Relaxed structures from a DFT study of a free-standing (-111) film of 5 cation layers cut from monoclinic (P21/c) HfO2; with 4 × (O replaced by 2 F) on each face per 44 Å² cell

They can include metastable forms, forms that only their symmetry keeps from distorting, and reference structures, such as a clean host or a free molecule. Many lattices were held, and may come from another functional. Learned potentials proposed many of the starting structures, and made any amorphous part.

A film (16 F, 20 Hf and 32 O atoms), relaxed in r2SCAN+rVV10:
68
Lattice="6.6928 0 0 3.2212 6.5086 0 0 0 31.7" pbc="T T F"
F 3.842 4.274 6.978
F 4.692 1.179 7.746
F 1.882 1.672 7.883
F 5.665 5.618 8.268
F 8.401 4.411 8.45
F 5.635 3.318 8.76
Hf 3.775 4.53 8.822
O 3.418 6.477 9.179
Hf 2.114 0.795 9.55
Hf 5.465 1.312 9.489
F 3.464 2.563 9.635
Hf 6.991 4.451 9.934
O 7.285 6.458 10.042
O 7.367 2.289 10.237
O 5.099 5.125 10.524
F 2.35 4.517 10.79
O 5.183 1.937 11.482
O 2.342 1.083 11.823
O 6.942 4.215 12.045
Hf 7.099 1.996 12.347
O 3.395 6.463 12.454
Hf 5.35 5.59 12.58
Hf 8.823 4.945 12.89
Hf 3.874 2.005 13.028
O 4.046 4.044 12.961
O 7.308 6.346 13.373
O 1.893 2.915 13.581
O 5.801 2.099 13.951
O 5.129 6.028 14.602
O 9.037 5.218 14.979
O 3.62 1.791 15.201
Hf 7.048 6.126 15.505
O 6.871 4.091 15.593
Hf 2.117 3.19 15.772
Hf 5.577 2.55 15.927
O 0.823 1.649 16.105
Hf 3.868 6.123 16.194
O 4.074 3.948 16.498
O 5.35 0.522 16.72
O 5.787 6.221 17.097
O 1.893 3.64 17.748
O 5.802 2.825 18.118
O 3.607 5.902 18.326
O 3.649 1.696 18.739
Hf 3.82 3.735 18.671
Hf 5.565 0.795 18.81
Hf 2.344 0.149 19.119
O 7.52 5.785 19.244
Hf 7.288 3.743 19.353
O 7.445 1.524 19.654
O 5.353 4.656 19.876
O 2.512 3.803 20.218
F 5.344 1.222 20.909
O 2.595 0.614 21.175
O 7.02 3.45 21.463
O 3.631 5.789 21.659
Hf 0.703 1.288 21.765
F 4.231 3.175 22.065
Hf 5.581 4.944 22.15
Hf 2.23 4.427 22.211
O 7.498 5.77 22.52
Hf 3.92 1.209 22.879
F 2.059 2.42 22.94
F 5.986 1.328 23.25
F 2.033 0.12 23.433
F 5.814 4.066 23.816
F 3.001 4.559 23.954
F 3.852 1.468 24.722

A film (16 F, 20 Hf and 32 O atoms), relaxed in r2SCAN+rVV10:
68
Lattice="6.6928 0 0 3.2212 6.5086 0 0 0 31.8" pbc="T T F"
F 3.845 4.25 7.018
F 4.696 1.156 7.785
F 1.885 1.646 7.923
F 5.668 5.593 8.309
F 8.404 4.387 8.491
F 5.637 3.295 8.801
Hf 3.777 4.506 8.863
O 3.421 6.454 9.22
Hf 5.467 1.289 9.528
Hf 2.117 0.77 9.591
F 3.465 2.539 9.675
Hf 6.993 4.43 9.976
O 7.288 6.436 10.081
O 7.371 2.267 10.277
O 5.101 5.103 10.567
F 2.352 4.495 10.833
O 5.185 1.913 11.52
O 2.345 1.058 11.864
O 6.944 4.194 12.087
Hf 7.103 1.974 12.384
O 3.399 6.441 12.499
Hf 5.353 5.566 12.627
Hf 8.825 4.924 12.933
O 4.048 4.02 13.002
Hf 3.876 1.981 13.067
O 7.311 6.324 13.421
O 1.895 2.893 13.618
O 5.803 2.079 13.985
O 5.132 5.997 14.651
O 9.042 5.192 15.024
O 3.624 1.77 15.241
O 6.873 4.068 15.646
Hf 7.048 6.102 15.557
Hf 2.12 3.168 15.808
Hf 5.585 2.514 15.959
O 0.825 1.623 16.118
Hf 3.869 6.106 16.243
O 4.088 3.923 16.544
O 5.349 0.498 16.769
O 5.786 6.217 17.15
O 1.901 3.593 17.783
O 5.82 2.76 18.15
O 3.61 5.898 18.374
Hf 3.839 3.69 18.68
Hf 5.581 0.764 18.881
O 3.658 1.666 18.861
Hf 2.35 0.092 19.191
O 7.527 5.747 19.24
Hf 7.269 3.732 19.379
O 0.809 1.529 19.763
O 5.333 4.603 19.848
O 2.519 3.817 20.233
F 5.347 1.115 20.962
O 2.679 0.333 21.3
O 7.029 3.611 21.488
O 3.616 5.803 21.67
Hf 0.752 1.288 21.845
F 4.366 3.105 21.907
Hf 2.289 4.284 22.168
Hf 5.452 4.883 22.321
O 2.166 2.382 22.819
F 7.691 5.765 22.822
Hf 3.878 1.281 22.928
F 5.995 1.386 23.262
F 2.167 0.022 23.598
F 3.62 4.488 23.69
F 6.156 4.018 23.878
F 3.941 1.489 24.782

A film (16 F, 20 Hf and 32 O atoms), relaxed in r2SCAN+rVV10:
68
Lattice="6.6928 0 0 3.2212 6.5086 0 0 0 31.9" pbc="T T F"
F 3.854 4.258 7.023
F 4.697 1.158 7.799
F 1.89 1.654 7.933
F 5.678 5.597 8.319
F 8.411 4.393 8.498
F 5.643 3.298 8.81
Hf 3.784 4.511 8.868
O 3.429 6.458 9.224
Hf 5.475 1.292 9.539
Hf 2.124 0.775 9.599
F 3.472 2.545 9.683
Hf 6.999 4.433 9.982
O 7.296 6.439 10.094
O 7.377 2.271 10.285
O 5.107 5.107 10.573
F 2.359 4.497 10.838
O 5.192 1.922 11.528
O 2.351 1.066 11.87
O 6.951 4.198 12.093
Hf 7.109 1.979 12.393
O 3.404 6.446 12.497
Hf 5.359 5.573 12.63
Hf 8.831 4.931 12.936
O 4.055 4.027 13.011
Hf 3.883 1.987 13.074
O 7.317 6.33 13.422
O 1.902 2.899 13.625
O 5.81 2.078 13.996
O 5.136 6.017 14.651
O 9.046 5.204 15.026
O 3.629 1.777 15.247
O 6.879 4.075 15.636
Hf 7.054 6.111 15.557
Hf 2.127 3.176 15.811
Hf 5.588 2.53 15.969
O 0.833 1.635 16.146
Hf 3.874 6.113 16.243
O 4.087 3.935 16.542
O 5.354 0.509 16.77
O 5.793 6.201 17.149
O 1.903 3.628 17.784
O 5.819 2.795 18.161
O 3.612 5.907 18.377
Hf 3.831 3.715 18.7
O 3.65 1.681 18.809
Hf 5.576 0.786 18.874
Hf 2.349 0.128 19.176
O 7.527 5.771 19.278
Hf 7.298 3.744 19.384
O 0.787 1.525 19.745
O 5.333 4.627 19.891
O 2.535 3.808 20.253
F 5.327 1.219 20.943
O 2.622 0.4 21.269
O 7.021 3.57 21.479
Hf 0.695 1.287 21.841
O 3.619 5.767 21.805
F 4.261 3.205 22.129
Hf 5.52 4.941 22.177
Hf 2.248 4.259 22.27
F 7.607 5.797 22.667
O 2.076 2.336 22.862
Hf 3.81 1.297 23.04
F 5.929 1.363 23.272
F 5.441 6.494 23.612
F 5.988 4.055 23.81
F 2.981 4.55 24.024
F 3.894 1.554 24.877

A film (16 F, 20 Hf and 32 O atoms), relaxed in r2SCAN+rVV10:
68
Lattice="6.6928 0 0 3.2212 6.5086 0 0 0 31.7" pbc="T T F"
F 3.727 4.377 7.017
F 1.595 1.87 7.817
F 4.04 1.069 8.14
F 5.669 5.688 8.241
F 8.33 4.534 8.491
O 5.492 3.318 8.854
Hf 3.763 4.565 8.878
O 0.159 0.072 9.091
Hf 2.101 0.9 9.369
Hf 5.456 1.44 9.512
F 3.276 2.648 9.79
Hf 6.881 4.329 9.878
F 7.298 6.431 10.205
O 7.367 2.302 10.257
O 5.101 5.293 10.5
F 2.323 4.656 10.788
O 5.185 1.849 11.47
O 2.346 1.101 11.839
O 6.902 4.194 12.019
Hf 7.116 1.987 12.361
O 3.398 6.476 12.53
Hf 5.346 5.607 12.563
O 4.031 4.031 12.868
Hf 8.81 4.939 12.87
Hf 3.856 2.01 13.034
O 7.307 6.335 13.37
O 1.884 2.928 13.589
O 5.788 2.143 13.935
O 5.137 5.971 14.609
O 9.042 5.196 14.982
O 3.616 1.784 15.185
Hf 7.047 6.107 15.506
O 6.879 4.081 15.647
Hf 2.117 3.183 15.781
Hf 5.58 2.527 15.919
O 0.818 1.628 16.054
Hf 3.871 6.11 16.195
O 4.081 3.925 16.515
O 5.348 0.513 16.719
O 5.782 6.246 17.092
O 1.909 3.566 17.766
O 5.813 2.782 18.111
O 3.611 5.882 18.33
Hf 3.841 3.699 18.666
Hf 5.58 0.77 18.83
O 3.666 1.678 18.832
Hf 2.351 0.102 19.138
O 7.521 5.742 19.171
Hf 7.274 3.723 19.339
O 0.795 1.515 19.681
O 5.351 4.608 19.861
O 2.512 3.861 20.23
F 5.374 1.053 20.912
O 2.596 0.416 21.2
O 7.023 3.407 21.443
F 3.621 5.786 21.495
Hf 0.816 1.38 21.822
F 4.422 3.061 21.911
Hf 2.241 4.269 22.188
Hf 5.597 4.809 22.332
O 7.539 5.636 22.609
Hf 3.934 1.144 22.822
O 2.205 2.39 22.846
F 6.06 1.174 23.209
F 2.03 0.021 23.46
F 3.658 4.64 23.56
F 6.103 3.838 23.883
F 3.971 1.334 24.683

A film (16 F, 20 Hf and 32 O atoms), relaxed in r2SCAN+rVV10:
68
Lattice="6.6928 0 0 3.2212 6.5086 0 0 0 31.4" pbc="T T F"
F 5.127 0.861 7.018
F 3.879 4.941 7.176
F 0.93 1.419 7.783
F 8.386 4.202 8.141
F 6.256 5.965 8.135
O 5.599 3.419 8.573
Hf 5.495 1.448 8.748
Hf 3.704 4.219 8.911
O 3.499 2.14 8.979
Hf 2.065 0.811 9.322
F 3.206 6.317 9.256
Hf 7.038 4.38 9.621
O 7.252 2.199 10.037
F 7.575 6.435 10.042
O 5.15 5.315 10.215
O 2.331 4.256 10.558
F 5.084 2.005 11.182
O 2.358 1.108 11.533
O 6.821 4.171 11.795
Hf 7.125 2.016 12.085
O 3.377 6.499 12.171
Hf 5.34 5.591 12.313
Hf 8.813 4.928 12.447
O 4.048 4.039 12.689
Hf 3.786 2.018 12.821
O 7.302 6.356 13.058
O 1.874 2.907 13.306
O 5.748 2.106 13.624
O 5.132 6.05 14.312
O 9.03 5.213 14.696
O 3.595 1.804 14.912
Hf 7.06 6.117 15.203
O 6.853 4.096 15.316
Hf 2.102 3.228 15.493
Hf 5.572 2.546 15.621
O 7.497 1.66 15.769
Hf 3.857 6.134 15.892
O 4.075 3.949 16.217
O 5.336 0.54 16.423
O 5.781 6.246 16.792
O 1.893 3.614 17.467
O 5.804 2.812 17.81
O 3.602 5.913 18.03
Hf 3.833 3.731 18.367
Hf 5.572 0.799 18.531
O 3.654 1.709 18.522
Hf 2.343 0.132 18.83
O 7.513 5.775 18.883
Hf 7.261 3.754 19.043
O 0.787 1.546 19.378
O 5.34 4.637 19.562
O 2.503 3.888 19.93
F 5.365 1.09 20.61
O 2.585 0.445 20.899
O 7.014 3.437 21.142
F 3.609 5.818 21.195
Hf 0.808 1.411 21.519
F 4.411 3.092 21.61
Hf 2.233 4.298 21.888
Hf 5.588 4.841 22.03
O 7.531 5.667 22.306
Hf 3.926 1.174 22.521
O 2.195 2.42 22.546
F 6.052 1.202 22.905
F 2.026 0.049 23.164
F 3.652 4.67 23.257
F 6.098 3.865 23.576
F 3.965 1.368 24.382
